Computed values

Calculations on BeCd₃Te₂Se₂ in Cmm2, #35 with PET-MAD-S 1.6 (machine-learned potential) yield a bulk modulus of 47 GPa.